Calculations on an O atom (bonded to 3 In and 1 Zn; 2.69 Å from the defect) at interstitial H (charge -1; as a hydroxyl; nearest metals Zn at 2.6 Å, Ga at 2.7 Å, In at 2.7 Å, In at 2.7 Å and Zn at 3.1 Å) in amorphous In-Ga-Zn oxide (In:Ga:Zn = 2:1:1) with HSE06 on r²SCAN geometries (remark: such values missed their lab check; a learned potential made the glass; it may ionize in a larger cell; metals trap two of the electrons, and in HSE06 such forms are almost never as stable as charge +1) yield a quadrupole coupling C_Q of ¹⁷O of 2.19 MHz.

Calculations on N on O's site in HfO2 (Pca21) (on the O site with 4 Hf neighbours at a mean 2.18 Å, net spin 0 μB at charge +7 and 1 μB at charge +6) with HISS (remark: it has rearranged away from the named sites; one charge is never the lowest (negative U); an unsure charge correction; a lower structure may be missing; this method missed its lab check) yield a transition level above valence band (+7/+6) of 1.88 eV and a transition level below conduction band (+7/+6) of 5.09 eV.

Calculations on splitting of HfH(NH2)* into HfH* + NH2* on the mixed hafnium/nitrogen-terminated HfN(100) surface with harmonic transition-state theory on r²SCAN+rVV10//rev-vdW-DF2 (remark: the same calculation in rev-vdW-DF2 missed its lab check on barriers) yield a log10 of the forward rate constant in s⁻¹ (200 °C) of -2.4, a log10 of the forward rate constant in s⁻¹ (300 °C) of 0.2, a log10 of the forward rate constant in s⁻¹ (400 °C) of 2.1 and a log10 of the backward rate constant in s⁻¹ (300 °C, per site at unit coverages) of 11.4.

With r²SCAN+rVV10, we obtain for the reaction SiH4 → SiH3* + H* (dissociative adsorption) on bare Cu(110) surface (1.08 nm² surface cell) (remark: not checked against measurements) an adsorption energy before reaction (negative if bound) of -1.00 eV, a reaction energy (from the separated reactants to the product) of -1.18 eV and a reaction energy (from the separated reactants to the product, at the best site found) of -1.68 eV.

With HISS, we obtain for Sc on Hf's site in HfZrO4 (Pc) (net spin 1 μB at charge 0 and 0 μB at charge -1) (remark: the same atoms are lower as another defect; such values missed their lab check) an emission width at 0 K (electron capture at charge 0) of 0.58 eV.

Calculations on an O atom (bonded to 3 In and 1 Zn; 3.61 Å from the defect) at an O vacancy with one H 2.5 Å away (charge -1; as H on metal; the missing O was bonded to 4 In; the metals nearest to the vacant site are In at 1.6 Å, In at 1.9 Å, In at 2.4 Å, In at 2.6 Å and Zn at 3.6 Å) in a-In-Zn-O (cation ratio In:Zn = 2:1) with DFT-r2SCAN (remark: not checked against measurements; a learned potential made the glass; it may ionize in a larger cell; metals trap two of the electrons, and in HSE06 such forms are almost never as stable as charge +1; without the cell's charged background, about 0.2 eV higher per unit of positive charge; with the core hole its sign may differ) yield an initial-state O 1s binding-energy shift (relative to its element's mean in the defect-free film) of 0.05 eV and an initial-state O 1s binding-energy shift (relative to the same atom without the defect) of -0.07 eV.

Calculations on adsorbed ScI3 on Al3Sc(111) (mixed Al/Sc termination, CH3CH(CH2)CH3 precoverage 3.4 nm⁻²) (surface cell area 1.16 nm²) with r²SCAN+rVV10//rev-vdW-DF2 (remark: the same calculation in rev-vdW-DF2 missed its lab check on clean surfaces; the layer rearranges into a higher form than its reference, and a lower one may exist) yield an adsorption energy (negative if bound) of -1.35 eV and a change in adsorption energy from the clean surface (positive if weaker) of 2.37 eV.

Calculations on a Mn_Al center in AlN (charge 0, spin 2, about C3v symmetry, nucleus: N with 3 Al at 1.86 to 1.89 Å and 1 Mn at 1.99 Å, 1.99 Å from the atom with the most spin, mean of 3 alike) with PBEsol on HSE06 geometries yield an isotropic ¹⁴N hyperfine coupling a of 1.48 MHz, an axial ¹⁴N hyperfine coupling b (A∥ = a + 2b) of -0.67 MHz, a quadrupole coupling eQVzz/h of ¹⁴N of 0.61 MHz and a net spin on the atom (in its Voronoi cell) of 0.101 electrons.

Calculations on the Mg_Si–B_Si complex in β-Si3N4 (charge -2, spin 1/2, about Cs symmetry, nucleus: Si with 4 N at 1.73 to 1.77 Å, 3.19 Å from the atom with the most spin, mean of 2 alike) with DD-PBE0 on HSE06 geometries (remark: the isotropic part lacks core polarization) yield an isotropic ²⁹Si hyperfine coupling a of 2.97 MHz and an axial ²⁹Si hyperfine coupling b (A∥ = a + 2b) of -0.64 MHz.

With PBE0-D3(BJ) on r²SCAN+rVV10 geometries, we obtain for the reaction In-O + NH3 → In-NH2 + H-O of one molecule with one In-O bond in amorphous InGaZnO4 (at one 2.09 Å bond picked for a low transition state, with the attacked In bonded to 5 O, and the leaving O to 1 Zn and 2 In at angles of 93° and 132° to the bond) (remark: barely checked against measurements; a learned potential made the glass; other bonds change too; probably about 0.2 eV too low, to judge by coupled cluster on molecules; the search is unsure in glasses with a metal; includes a lasting rearrangement of the glass; a higher saddle may lie on the way) a transition-state energy (relative to the free gas and the empty glass) of 0.69 eV.

Calculations on the first intermediate in the aqueous cleavage of the Ta-N bond of TaO(OH)2-NHTaO(OH)2 (a cluster model of the oxidised surface of a nitride of Ta) by HO2⁻ (keeping its O-O bond) (3 further explicit waters, etchant at 1 mol/L, a path on which the metal first binds the new group; at this point: with the bond whole and a new group other than water on the metal) with ωB97M-V/SMD//B3LYP-D4 yield a Ta-N Wiberg bond order (bond to the leaving group) of 0.46, an intrinsic atomic orbital charge on the central Ta of 1.87 e and an intrinsic atomic orbital charge on the leaving N of -0.97 e.

Calculations on the Zr_Ga–Be_Ga complex in beta-Ga2O3 (No. 12) (charge 0, on the Ga site with 4 O at 1.84 to 1.87 Å and the Ga site with 6 O at 1.94 to 2.08 Å, atom: Zr with 6 O at 1.97 to 2.30 Å, part of the defect) with PBEsol ΔSCF on r²SCAN geometries (remark: such values missed their lab check, which had only other elements) yield a core-level Zr 3d binding-energy shift (relative to Zr on Ga's site at charge +1) of -0.50 eV.

Calculations on an O atom (bonded to 1 Ga and 2 Zn; to 1 Ga and 3 Zn without the defect; 2.75 Å from the defect) at an O vacancy with one H 3.7 Å away (charge -1; as H on metal; the missing O was bonded to 1 Ga and 3 Zn; the metals nearest to the vacant site are Ga at 1.3 Å, Ga at 1.7 Å, Zn at 2.3 Å, Zn at 3.3 Å and Zn at 3.4 Å) in amorphous mixed oxide of indium, gallium and zinc in the atomic proportions 1:3:6 with DFT-r2SCAN (remark: not checked against measurements; a learned potential made the glass; metals trap two of the electrons, and in HSE06 such forms are almost never as stable as charge +1; without the cell's charged background, about 0.2 eV higher per unit of positive charge; with the core hole its sign may differ) yield an initial-state O 1s binding-energy shift (relative to its element's mean in the defect-free film) of 0.18 eV and an initial-state O 1s binding-energy shift (relative to the same atom without the defect) of -0.16 eV.

With r²SCAN+rVV10//rev-vdW-DF2, we obtain for CH2CHCH2* → CH2CHCH* + H* on the Ni-terminated δ-Ni2Si(100) surface (b < a < c setting) with 11.5 Si/nm² preadsorbed (surface cell area 1.05 nm²) (remark: the same calculation in rev-vdW-DF2 missed its lab check on clean surfaces' barriers; the barrier may be too high, as the path starts above the reactants' lowest state; the surface itself rearranges) an energy of the transition state less that on the clean surface, both relative to the gas of 0.09 eV.

With rev-vdW-DF2//r²SCAN+rVV10, we obtain for the reaction 1/2 Br2(g) → Br(surface) on initially bare Mo(100), after adsorbing 1.3 Br per nm² (0.79 nm² cell) (remark: r2SCAN+rVV10 missed its lab check; a rebuilt layer, which a real surface needn't reach; r2SCAN+rVV10's magnetism here may be an artefact) a mean reaction energy (from zero up to this coverage) of -2.97 eV.

Calculations on the Vac_C–N_C complex in 3C-SiC (No. 216) (3C polytype, charge state -1, point group Cs) with RPBE at r²SCAN's lattice yield a mean distance from N to 3 Si neighbours (for the defect's N) of 1.807 Å.